crystal & space group & functional & remark & calculated electronic band gap [eV] & experimental value \\
\hline
Ba$_{3}$Li$_{2}$P$_{2}$ & R$\bar{3}$m, rhombohedral & r2SCAN meta-GGA & - & 0.00 & - \\
LiNbO3-type ZnSnO3 & R3c & HSE06 hybrid DFT & - & 3.21 & band gap = 3.4 eV \\
NaScSe$_{2}$ & R$\bar{3}$m, rhombohedral & r2SCAN meta-GGA & - & 1.65 & - \\
CdNa$_{2}$S$_{2}$ & P$\bar{4}$m2, tetragonal & HSE06 hybrid DFT & - & 2.40 & - \\
CaBe2Ge2-type NdNi2As2 & - & DFT (PBEsol) & 4f levels left out & 0.00 & - \\
C$_{3}$La$_{4}$Th$_{2}$ & P$\bar{3}$m1, trigonal & r2SCAN+rVV10 & - & 0.00 & - \\
CrO$_{5}$V & C2, monoclinic & r2SCAN+U & - & 1.45 & - \\
Ga$_{2}$N$_{4}$ZnZr & R3m, rhombohedral & DD-r2SCANH with spin-orbit coupling & - & 3.17 & - \\
Al$_{5}$B$_{11}$Be$_{4}$O$_{28}$ & P1, triclinic & DD-r2SCANH & - & 10.52 & - \\
CoCuGa$_{2}$ & Fm$\bar{3}$m, cubic & r2SCAN meta-GGA & - & 0.00 & - \\
Ga$_{2}$S$_{2}$Te & I4$_{1}$md, tetragonal & HSE06 hybrid DFT & - & 3.05 & - \\
Rb2BaH4 & I-42d & HSE06 hybrid DFT & - & 3.84 & - \\